Computed values

compound  symmetry  system  method  remark  result
hexagonal Pb₃AlZr₅  P6₃/mcm, No. 193  r2SCAN structure  PBEsol + Boltzmann transport with a constant mean free path  not checked against measurements  relative resistivity change in a transverse magnetic field (orbital effect, averaged over three axes, B times mean free path of 100 T nm) 4.8 %; relative resistivity change in a transverse magnetic field (orbital effect, averaged over three axes, B times mean free path of 1000 T nm) 90 %; three-axis-averaged longitudinal orbital magnetoresistance at Bλ = 100 T·nm 2.2 %; three-axis-averaged longitudinal orbital magnetoresistance at Bλ = 1000 T·nm 30 %
gas-phase dissociation ZrCpH3⁻ → ZrCpH2⁻ + H  -  -  ωB97M-V//ωB97X-D3(BJ)  not checked against measurements  ΔE of dissociation at 0 K 3.11 eV
CH₃C* → CH₃* + C* on Si-terminated NbSi₂(101̄2)  -  -  harmonic transition-state theory on RPBE//rev-vdW-DF2  the surface itself rearranges  decadic logarithm of the forward rate coefficient in s⁻¹ at 200 °C -9.2; decadic logarithm of the forward rate coefficient in s⁻¹ at 300 °C -5.3; decadic logarithm of the forward rate coefficient in s⁻¹ at 400 °C -2.5; log10 of the backward rate constant in site⁻¹ s⁻¹ at 300 °C and unit coverages -1.9
O-precovered Ru(0001) (0.25 ML, hcp sites, 2×2)  -  surface Ru atom (bonded to H, O and 9 Ru; 1.1 Å below the adsorbate-free surface's top heavy atom) beside the adsorbed product of the step Ru(EtCp)2 → C14H17Ru* + H* (Ru(EtCp)2 dissociates at a C-H bond of an ethyl's CH3), coverage 0.99 per nm²  r2SCAN ΔSCF on r2SCAN+rVV10 geometries  its lab check passed, but had no case like this; the product may have lower forms  binding energy E_b of the ruthenium 3d5/2 level with respect to the Fermi energy after calibration to one experimental line 279.98 eV; binding energy offset of the ruthenium 3d5/2 photoemission peak from the substrate's own peak -0.02 eV; Ru 3d5/2 CLS in the initial-state approximation, relative to the substrate peak 0.09 eV; final-state term of ΔE_B(Ru 3d5/2) relative to the substrate peak -0.11 eV
InGaZnO₄ in the R3m structure with 25% W occupancy of the Zn positions (dopant density 3.1×10²¹ cm⁻³)  -  crystal with Ga and Zn in separate layers, periodic array of neutral dopants, at the undoped r2SCAN lattice, site symmetry m, no spin-orbit coupling  TASK on r2SCAN geometries  not checked against measurements; another form is close in energy, and other methods may prefer it; its carriers are neither clearly free nor bound  supercell magnetic moment per dopant atom 3.14 Bohr magnetons; local magnetic moment of W 2.23 Bohr magnetons; magnetic moment on the nearest neighbors of W 0.08 Bohr magnetons
Rh2Si  Pnma  Rh on Si's site  PBEsol + dilute-defect thermodynamics  not checked against measurements  apparent defect formation energy at 300 °C, stoichiometric composition 1.54 eV; effective defect formation energy E_f,eff from the local Arrhenius slope of concentration at 300 °C, off-stoichiometric with 0.2 at.% excess Rh 0.00 eV; effective defect formation energy E_f,eff from the local Arrhenius slope of concentration at 300 °C, off-stoichiometric with 0.2 at.% excess Si 4.16 eV
aqueous cleavage of the Si-Cl bond of Si(OSiH3)2(OH)-Cl (a cluster model of SiO2 with leftover Cl) by HF  -  3 further explicit waters, etchant at 1 mol/L, associative path  r2SCAN-D4/SMD//B3LYP-D4  this method missed its lab check; the change with temperature is unreliable  log10 of the pseudo-first-order Eyring rate constant per bond in s⁻¹ at 80 °C and 1 mol/L etchant 5.3
bixbyite indium oxide  Ia3̄, No. 206  As at an interstitial site (Asᵢ), charge +3  r2SCAN + T-matrix  not checked against measurements; the defect's scattering is probably a little low; a weak resonance can come from the cell's size; rough, as an atom is too loosely held to be harmonic  frequency of resonant phonon scattering 0.83 THz
Zn₂SiO₄ (amorphous)  -  reaction Si-O + HF → Si-F + H-O of one molecule with one Si-O bond, at one 1.65 Å bond picked as typical, with the attacked Si bonded to 4 O, and the leaving O to 1 Si and 2 Zn at angles of 117° and 134° to the bond  PBE0-D3(BJ) on r2SCAN+rVV10 geometries  barely checked against measurements; a learned potential made the glass; other bonds change too; probably about 0.2 eV too low, to judge by coupled cluster on molecules; the search is unsure in glasses with a metal; the highest of 3 saddles  ΔE‡ (relative to the separated gas molecule and glass) 0.99 eV
V_O in a-Ga-Zn-O (Ga:Zn = 5:1)  -  174-atom sample no. 1, Fermi level at the conduction band minimum, against ½O2  DD-PBE0  a learned potential made the glass; not checked against measurements; corrected for the glass's own relaxation; a lower path may be missing  E_f + E_m (lowest formation energy, long-range migration barrier), q = +2 6.37 eV
gas-phase protolysis TiCpCl3 + CH3OH → Ti(CH3O)CpCl2 + HCl  -  -  ωB97M-V//ωB97X-D3(BJ)  this method missed its lab check on transition metals' reaction enthalpies  molar reaction enthalpy Δ_rH at T = 298 K -1.2 kJ mol⁻¹; ΔG_r at 1 bar and 100 °C 8.5 kJ mol⁻¹; ΔG_r at 1 bar and 200 °C 11.5 kJ mol⁻¹; ΔG_r at 1 bar and 300 °C 14.5 kJ mol⁻¹; ΔG_r at 1 bar and 400 °C 17.5 kJ mol⁻¹
bare InP(110)  -  surface P atom (bonded to 3 In, and to Si of the adsorbate; 0.3 Å below the adsorbate-free surface's top heavy atom) beside the adsorbed product of the step SiMe3(NMe2) → SiMe3* + NMe2*, coverage 0.68 per nm²  r2SCAN+rVV10  the product may have lower forms  minimum P–In bond length 2.53 Å; distance from P to its farthest bonded In neighbor 2.64 Å; P–Si bond length to the adsorbate 2.27 Å